Simulation summary

Q: What does r2SCAN give for an O atom (bonded to 1 Ga and 2 Zn; to 2 Ga and 2 Zn without the defect; 3.41 Å from the defect) at an O vacancy holding two H (charge +2; as one H on metal and a hydroxyl; the missing O was bonded to 1 In, 1 Ga and 2 Zn; nearest metals Ga at 1.8 Å, In at 2.1 Å, Zn at 2.4 Å, Zn at 2.5 Å and In at 3.5 Å) in amorphous InGaZnO4 (cooled at 270 K/ps) (remark: such values missed their lab check; a learned potential made the glass)?
A: The quadrupole coupling C_Q of ¹⁷O is -4.37 MHz and the field-gradient asymmetry η is 0.44.